Computed values

La2PTe (Pmmn, No. 59)
functional: PBEsol
atomic volume: 30 Å3/atom

Ru3TiSc2Si3 (Amm2, No. 38)
functional: HSE06
remark: doubtful: it includes the strain energy of another functional's geometry
formation energy per atom: -1.1 eV atom⁻¹

LaAu2GaSi (P4/nmm), (100) surface, 8.7 Å film
functional: HISS
remark: doubtful: it includes the strain energy of another functional's geometry
surface energy per unit area: 1.3 J m⁻²

RuWTi2 (P4/mmm, No. 123), neutral V_W, 32-atom cell, from the pure elements
functional: PBEsol
defect formation enthalpy ΔHf: 2.5 eV